{"formula": "Ti3Sb", "sg": "Pm-3n", "case": "P substituting for Sb, 1 in 8", "xc": "r²SCAN", "substitution energy [eV]": -0.7}
{"formula": "zircon lutetium orthovanadate", "case": "Sc-for-Lu substitution (Sc_{Lu}), 1/8 substitution", "xc": "vdW-DF2", "remark": "doubtful: it includes the strain energy of another functional's geometry", "substitution energy [eV]": 0.7}
{"formula": "tetragonal Zn₂SnSiP₄", "sg": "I-4", "case": "Pb-for-Si substitution (Pb_{Si}), 1/5 substitution", "xc": "PBEsol", "substitution energy [eV]": 1.5}
{"formula": "hexagonal Ca₄OCl₆", "sg": "P6₃mc", "case": "S-for-O substitution (S_{O}), 1/4 substitution", "xc": "HSE06", "substitution energy [eV]": 2.9}
{"formula": "orthorhombic V₃GaC", "sg": "Cmcm", "case": "Si-for-C substitution (Si_{C}), 1/6 substitution", "xc": "HSE06", "substitution energy [eV]": 3.2}
{"formula": "cubic Mn₃Co₈Si₅", "sg": "Pm-3m", "case": "Re-for-Mn substitution (Re_{Mn}), 1/6 substitution", "xc": "r²SCAN+rVV10", "remark": "doubtful: it includes the strain energy of another functional's geometry", "substitution energy [eV]": 1.9}
{"formula": "tetragonal BaIn₂O₄", "sg": "I4₁/amd", "case": "P-for-O substitution (P_{O}), 1/16 substitution", "xc": "SevenNet-0+D3(BJ) (machine-learned potential)", "substitution energy [eV]": 3.7}
{"formula": "tetragonal Pt₅GaAs", "sg": "P4/mmm", "case": "Sn-for-As substitution (Sn_{As}), 1/4 substitution", "xc": "PBEsol", "substitution energy [eV]": 0.1}